baddeleyite-type hafnium dioxide, interstitial copper paired with substitutional sulfur on the oxygen site, charge +2, spin 1/2, on the O site with 3 Hf at a mean 2.08 Å, about C1 symmetry, nucleus: O with 1 Cu at 1.91 Å and 3 Hf at 2.16 to 2.20 Å, 1.91 Å from the atom with the most spin by DD-PBE0 on HSE06 geometries → isotropic ¹⁷O hyperfine coupling a -46.8 MHz, axial ¹⁷O hyperfine coupling b (A∥ = a + 2b) -19.5 MHz, quadrupole coupling eQVzz/h of ¹⁷O -3.38 MHz, net spin on the atom (in its Voronoi cell) 0.110 electrons